Calculated properties

PBEsol on HSE06 geometries predicts that a Si-on-Zr substitution in monoclinic ZrO2 (charge -1, spin 1/2, about C1 symmetry, nucleus: O with 1 Si at 1.67 Å and 2 Zr at 2.12 to 2.20 Å, 1.67 Å from the atom with the most spin) has an isotropic ¹⁷O hyperfine coupling a of -47.5 MHz, an axial ¹⁷O hyperfine coupling b (A∥ = a + 2b) of -8.87 MHz, a quadrupole coupling eQVzz/h of ¹⁷O of -2.62 MHz and a net spin on the atom (in its Voronoi cell) of 0.057 electrons.

PBEsol on HSE06 geometries predicts that P on Si's site in HfSiO4 in I41/amd (charge -2, spin 1/2, about C1 symmetry, nucleus: O with 1 Si at 1.66 Å and 2 Hf at 2.06 to 2.30 Å, 2.88 Å from the atom with the most spin) (remark: this charge is never the stable one) has an isotropic ¹⁷O hyperfine coupling a of -14.5 MHz, an axial ¹⁷O hyperfine coupling b (A∥ = a + 2b) of -1.85 MHz, a quadrupole coupling eQVzz/h of ¹⁷O of 2.88 MHz and a net spin on the atom (in its Voronoi cell) of 0.017 electrons.

DD-PBE0 on HSE06 geometries gives an In-on-Hf substitution in baddeleyite-type HfO2 (charge +1, spin 1, about C1 symmetry, nucleus: O with 3 Hf at 2.10 to 2.15 Å and 1 O at 2.32 Å, 5.04 Å from the atom with the most spin) (remark: a lower, rearranged state exists) an isotropic ¹⁷O hyperfine coupling a of -23.7 MHz, an axial ¹⁷O hyperfine coupling b (A∥ = a + 2b) of -27.0 MHz, a quadrupole coupling eQVzz/h of ¹⁷O of -5.17 MHz and a net spin on the atom (in its Voronoi cell) of 0.332 electrons.

DD-PBE0 on HSE06 geometries predicts that a B–vacancy defect pair (B_{Si}–Va_{O}) in α-quartz SiO2 (charge 0, spin 1/2, about C1 symmetry, nucleus: O with 1 B at 1.36 Å and 1 Si at 1.62 Å, 3.55 Å from the atom with the most spin) has an isotropic ¹⁷O hyperfine coupling a of -6.58 MHz, an axial ¹⁷O hyperfine coupling b (A∥ = a + 2b) of -1.48 MHz, a quadrupole coupling eQVzz/h of ¹⁷O of -5.97 MHz and a net spin on the atom (in its Voronoi cell) of 0.015 electrons.

HSE06 gives an O–H defect pair (O_{N}–H_{i}) in sinoite (Si2N2O) (charge +1, spin 1/2, about C1 symmetry, nucleus: O with 2 Si at 1.61 to 1.62 Å, 2.42 Å from the atom with the most spin) (remark: this charge is never the stable one) an isotropic ¹⁷O hyperfine coupling a of -16.9 MHz, an axial ¹⁷O hyperfine coupling b (A∥ = a + 2b) of -3.77 MHz, a quadrupole coupling eQVzz/h of ¹⁷O of -5.35 MHz, a field-gradient asymmetry η of 0.04, a net spin on the atom (in its Voronoi cell) of 0.021 electrons and a net s spin on the atom (in its PAW sphere) of 0.002 electrons.

PBEsol on HSE06 geometries gives a H–H defect pair (H_{i}–H_{i}) in alpha-Al2O3 in #167 (charge +1, spin 1/2, about C1 symmetry, nucleus: O with 4 Al at 1.87 to 2.01 Å and 1 H at 1.94 Å, 1.94 Å from the atom with the most spin) (remark: this charge is never the stable one) an isotropic ¹⁷O hyperfine coupling a of -28.7 MHz, an axial ¹⁷O hyperfine coupling b (A∥ = a + 2b) of -10.4 MHz, a quadrupole coupling eQVzz/h of ¹⁷O of 1.96 MHz and a net spin on the atom (in its Voronoi cell) of 0.060 electrons.

r2SCAN on HSE06 geometries gives a Mg–vacancy defect pair (Mg_{In}–Va_{In}) in bixbyite In2O3 (charge -1, spin 1/2, on the In site with 6 O at a mean 2.18 Å and the In site with 6 O at a mean 2.19 Å, about C1 symmetry, nucleus: O with 1 O at 1.31 Å and 1 In at 2.47 Å, with the most spin) (remark: in a test radical the isotropic part was over 25% off the all-electron value) an isotropic ¹⁷O hyperfine coupling a of -73.5 MHz and an axial ¹⁷O hyperfine coupling b (A∥ = a + 2b) of -87.9 MHz.

PBEsol on HSE06 geometries predicts that a C–vacancy defect pair (C_{O}–Va_{O}) in HfZrO4 in #7 (polar orthorhombic phase, Hf and Zr in alternate (001) planes, charge +3, spin 1/2, on the O site with 1 Hf and 2 Zr at a mean 2.11 Å and the O site with 2 Hf and 1 Zr at a mean 2.11 Å, about C1 symmetry, nucleus: O with 2 Hf at 2.13 to 2.28 Å and 2 Zr at 2.16 to 2.22 Å, 2.69 Å from the atom with the most spin) has an isotropic ¹⁷O hyperfine coupling a of -3.73 MHz, an axial ¹⁷O hyperfine coupling b (A∥ = a + 2b) of -6.09 MHz, a quadrupole coupling eQVzz/h of ¹⁷O of -0.64 MHz and a net spin on the atom (in its Voronoi cell) of 0.044 electrons.